A F dopant on a Cl site in teepleite (Na2H4BO4Cl) (site fraction 1/4) was studied in HSE06 (remark: doubtful: it includes the strain energy of another functional's geometry), where its substitution energy equals -1.4 eV.